DFT results

* reaction [CH3][N]1[Si]2[N]([CH3])[C]12[CH3]* → cyclo[C(CH3)N(CH3)SiN(CH3)]* on Ru(10-11): r²SCAN+rVV10//rev-vdW-DF2 (remark: the same calculation in rev-vdW-DF2 missed its lab check; a bond is so stretched that an adsorbate may be little more than its pieces; the barrier may be far too high, as the path may not begin at the reactant's lowest pose; further bonds break past the saddle) activation barrier from the adsorbed reactant 0.64 eV
* bare TiN(100), surface N atom (bonded to 5 Ti, and to Zr of the adsorbate; 0.1 Å above the adsorbate-free surface's top heavy atom) beside intact adsorbed Zr(NMe2)4, coverage 0.86 per nm²: r²SCAN+rVV10 shortest bond length N-Ti 2.15 Å, longest bond length N-Ti 2.20 Å, bond length N-Zr (to the adsorbate) 2.34 Å
* a free-standing (101) film of 6 cation layers cut from tetragonal (P42/nmc) Hf0.5Zr0.5O2, indexed on a 3.6 × 3.6 × 5.2 Å cell, Hf and Zr in alternate planes, bare, doped with 2 La for Hf and 1 O vacancy per 45 Å² cell, dopants in the second cation layer: r²SCAN+rVV10 (remark: not checked against measurements; the doped film is only metastable) solution energy (taking up hexagonal La2O3 and giving off monoclinic HfO2) -0.381 eV per La, change on doping in the vacuum-level step (face near the dopants minus far face) -1.30 eV
* unsupported (011) nanosheet comprising 8 cationic layers of m-Hf$_{0.5}$Zr$_{0.5}$O$_2$ (P21/c), clean slab, biaxial strain ε = -3%, Hf planes alternating with Zr planes: one-shot HSE06 on r²SCAN+rVV10 orbitals and geometries (remark: not checked against measurements) surface energy (mean of both faces, relative to the equally strained crystal) 1.52 J/m2, energy relative to the bulk monoclinic (P21/c) phase without strain 494.8 meV per cation, energy of the equally strained crystal that it was cut from relative to the bulk monoclinic (P21/c) phase without strain 76.1 meV per cation
* a-SiO$_2$ with an OH site density of 4.1 sites/nm², reaction OH* + EtSH → SEt* + H2O (EtSH = ethanethiol), simulation cell cross-section 1.45 nm²: r²SCAN+rVV10 (remark: not checked against measurements; one patch of a glass that a learned potential made; the slab has a lower form) reaction energy (from the separated reactants to the adsorbed products) 0.30 eV, reaction energy (from the separated reactants to the separated products) 0.50 eV, desorption energy of the gaseous product 0.20 eV
* gaseous GeCl(NMe2), name: chloro(dimethylamido)germanium: CCSD(T)//ωB97X-D3(BJ) (remark: not checked against measurements) vertical ionization energy 9.11 eV, adiabatic ionization energy 8.52 eV, vertical electron affinity 0.12 eV, adiabatic electron affinity 0.53 eV, anion vertical detachment energy 1.39 eV
* molecular O$_2$ interstitial defect in amorphous InZnO (In/Zn = 1/5), void-edge site that at charge 0 holds end-on triplet O$_2$, distal O not bonded to a metal, proximal O 2.34 Å from Zn, E$_F$ at the conduction band bottom, measured against gas-phase O$_2$: HSE06 (remark: a learned potential made the glass; not checked against measurements, and a related check on crystals missed; without dispersion; one site in one model; includes a lasting rearrangement of the glass) formation energy (charge 0) 1.40 eV, formation energy (charge -1) 0.29 eV, formation energy (charge -2) 0.72 eV
* low-density amorphous structure of InGaZnO$_4$ at 5.24 grams per cubic centimetre, O atom (bonded to 1 In, 1 Ga and 1 Zn at 1.82 to 2.12 Å), sample 1, generated by quenching, no defect introduced: LAK on r²SCAN geometries (remark: such values missed their lab check; a learned potential made the glass) quadrupole coupling C_Q of ¹⁷O 5.38 MHz